Formula & System & Method & Remark & Energy barrier for permeation from the gas phase to the highest saddle point on the most favourable path through the glass [eV] & Activation energy for diffusion, from the most stable site to the top of the easiest path through the glass [eV] \\
\hline
OSG network (SiCOH) of composition Si$_{32}$C$_{16}$O$_{48}$H$_{32}$ whose bridging units are 25% CH$_2$ & one CO2 molecule, at the limiting constriction of one model cell, a ring with 8 Si and 8 O, centered 2.13 Å from the closest atom of the gas-free glass, tightest contact O–H at 2.10 Å & PBE0-D3(BJ) on r2SCAN+rVV10 geometries & not checked against measurements; the glass is a bond-switching model & 0.16 & 0.55 \\
C$_{96}$H$_{54}$ model of a-C:H at 36 at% H & one CO2 molecule, single-cell bottleneck, center-to-nearest-atom distance 1.74 Å in the pristine glass, closest approach 1.78 Å between C and H & PBE0-D3(BJ) on r2SCAN+rVV10 geometries & not checked against measurements; the glass is a bond-switching model; for the intact gas, which may also react with the glass & 2.18 & 2.54 \\
a-SiBCN containing 8 at.% H (Si$_{28}$B$_{24}$N$_{54}$C$_8$H$_{10}$ cell) & one NH3 molecule, single-cell bottleneck, center-to-nearest-atom distance 1.35 Å in the pristine glass, closest approach 1.63 Å between N and H & PBE0-D3(BJ) on r2SCAN+rVV10 geometries & not checked against measurements; the glass is a bond-switching model; for the intact gas, which may also react with the glass; the gas only turns or shifts at the saddle; the barrier is only a lower bound for its path; a lower path may be missing & 0.46 & 2.40 \\
bond-switching model of amorphous SiO$_2$ at normal density & one Kr atom, in the ring of 7 Si and 7 O forming one cell's limiting constriction, whose centre lies 2.22 Å from the nearest atom of the undistorted network, shortest contact 2.69 Å for Kr···O & PBE0-D3(BJ) on r2SCAN+rVV10 geometries & the same calculation in r2SCAN+rVV10 missed its lab check on average over such films; the glass is a bond-switching model & 2.02 & 2.34 \\